Computed values

V2WGe2Si4 in C222 was studied in GGA-PBEsol, where its lowest optical phonon frequency at Γ (imaginary shown as negative) equals 144.3 1/cm, its electron-phonon coupling strength λ equals 0.244 and its electronic mean free path at room temperature equals 7.628 nm. Within r2SCAN meta-GGA, BaAgSb in #194 is found to have a lowest optical phonon frequency at Γ (imaginary shown as negative) of 55.21 1/cm. Within GGA-PBEsol, Sc₄Co in #87 (-0.5% biaxial strain parallel to (100)) is found to have a lowest optical phonon frequency at Γ (imaginary shown as negative) of 87.27 1/cm. Within rVV10, alpha-antimony tritelluride (strained +3.6% in shear between [11-20] and [0001]) is found to have a lowest optical phonon frequency at Γ (imaginary shown as negative) of 41.84 1/cm. Within GGA-PBEsol, Ba₄PbTe₅ in #139 is found to have a lowest optical phonon frequency at Γ (imaginary shown as negative) of -52.22 1/cm, an average high-frequency dielectric constant of 8.617 and a zero-frequency electronic refractive index (directional average) of 2.935. Within PET-OMAD-S (machine-learned potential), In₂AlGaTe₄ in #1 is found to have a lowest optical phonon frequency at Γ (imaginary shown as negative) of 22.64 1/cm. CrB-type niobium monoboride in #63 (+4.5% biaxial strain parallel to (010)) was studied in PET-OMat-S (machine-learned potential), where its lowest optical phonon frequency at Γ (imaginary shown as negative) equals 180.7 1/cm. Within HSE06 hybrid DFT, pyrite-type silicon(IV) oxide (3 GPa) is found to have a lowest optical phonon frequency at Γ (imaginary shown as negative) of 346.3 1/cm. Within HSE06 hybrid DFT, In2O3 in P63/mmc (at 6 GPa) is found to have a lowest optical phonon frequency at Γ (imaginary shown as negative) of 70.17 1/cm. dipalladium silicide in #189 was studied in GGA-PBEsol, where its lowest optical phonon frequency at Γ (imaginary shown as negative) equals 49.03 1/cm. Within HSE06 hybrid DFT, CdHgS2 in I-42d (+1.5% biaxial strain in the (100) plane, other dimensions held) is found to have a lowest optical phonon frequency at Γ (imaginary shown as negative) of 36.20 1/cm. Cd₂Zn₃SSe₄ in #160 (-3% biaxial strain parallel to (11-20)) was studied in GGA-PBEsol, where its lowest optical phonon frequency at Γ (imaginary shown as negative) equals 25.06 1/cm. Li₄NI in #166 (constrained to the Li₄NBr lattice) was studied in GGA-PBEsol, where its lowest optical phonon frequency at Γ (imaginary shown as negative) equals 127.7 1/cm. Within r2SCAN meta-GGA, AgHg₂BSe₄ in #82 ((001)-plane biaxial strain: +1.6%, cell clamped out of plane) is found to have a lowest optical phonon frequency at Γ (imaginary shown as negative) of 17.73 1/cm. Sc2NiAs in Amm2 (-3% biaxial strain in the (001) plane) was studied in HSE06 hybrid DFT, where its lowest optical phonon frequency at Γ (imaginary shown as negative) equals 143.8 1/cm. GaPSSe₃ in #1 was studied in PET-OMat-S+D3(BJ) (machine-learned potential), where its lowest optical phonon frequency at Γ (imaginary shown as negative) equals 60.07 1/cm. Within MACE-MPA-0 (machine-learned potential), NaSrCaInBr₆ in #146 is found to have a lowest optical phonon frequency at Γ (imaginary shown as negative) of 39.21 1/cm. Within MACE-MPA-0+D3(BJ) (machine-learned potential), strontium yttrium niobate in #12 is found to have a lowest optical phonon frequency at Γ (imaginary shown as negative) of 51.18 1/cm. BSeCl in Amm2 (+2% uniaxial strain along [010]) was studied in HSE06+D3, where its lowest optical phonon frequency at Γ (imaginary shown as negative) equals 52.15 1/cm. Sn₂Ge₃S₂Te₃ in #8 (uniaxial strain ∥ [100]: +1%) was studied in PET-MAD-S 1.6 (machine-learned potential), where its lowest optical phonon frequency at Γ (imaginary shown as negative) equals 37.04 1/cm. Within rVV10, Mo₄S₃SeTe₄ in #156 is found to have a lowest optical phonon frequency at Γ (imaginary shown as negative) of 15.20 1/cm. LuNi₄Al in #216 was studied in GGA-PBEsol, where its lowest optical phonon frequency at Γ (imaginary shown as negative) equals 98.58 1/cm, its electron-phonon coupling strength λ equals 0.332 and its electronic mean free path at room temperature equals 4.115 nm. Within r2SCAN meta-GGA, Co₂NbSi₂ in #139 (constrained to the Co₂HfSi₂ lattice) is found to have a lowest optical phonon frequency at Γ (imaginary shown as negative) of 118.2 1/cm. HfZrTiSe6 in P312 (at 0.5 GPa) was studied in rVV10, where its lowest optical phonon frequency at Γ (imaginary shown as negative) equals 57.48 1/cm. Zr₃RhNi₂ in #123 was studied in GGA-PBEsol, where its lowest optical phonon frequency at Γ (imaginary shown as negative) equals 63.66 1/cm. Within GGA-PBEsol, SrHfN₂ in #129 is found to have a lowest optical phonon frequency at Γ (imaginary shown as negative) of 75.64 1/cm, an average κL at room temperature of 6.146 W/m-K, a lattice thermal conductivity κ⊥ (normal to c) at room temperature of 6.449 W/m-K, a κph ∥ c at room temperature of 5.541 W/m-K and an isotopically pure lattice thermal conductivity κ_pure at room temperature, averaged over x, y and z of 6.162 W/m-K. Within GGA-PBEsol, lunar caustic in #167 is found to have a lowest optical phonon frequency at Γ (imaginary shown as negative) of 20.40 1/cm. HfIr2Si2 in I4/mmm was studied in r2SCAN meta-GGA, where its lowest optical phonon frequency at Γ (imaginary shown as negative) equals 76.35 1/cm. Within r2SCAN meta-GGA, SrCdSi in #194 is found to have a lowest optical phonon frequency at Γ (imaginary shown as negative) of 73.25 1/cm. Within DFT-LDA, Ga3AlP2Sb2 in R3m is found to have a lowest optical phonon frequency at Γ (imaginary shown as negative) of 38.97 1/cm. Within GGA-PBEsol, Cs₂YbCl₄ in #139 is found to have a lowest optical phonon frequency at Γ (imaginary shown as negative) of 35.58 1/cm. 2H beta-gallium monoselenide was studied in HSE06+D3(BJ), where its lowest optical phonon frequency at Γ (imaginary shown as negative) equals 23.66 1/cm.